Calculated properties

DFT (LDA) run on ZnCdTaN3 [#8], (2,2) superlattice finished: calculated band gap = 1.65 eV
QSGW run on β-cristobalite-type GeO2 [I-42d] finished: calculated band gap = 8.58 eV; vs lab value: GeO2 (rutile, P42/mnm): optical gap = 5.35 eV (direct-allowed transition)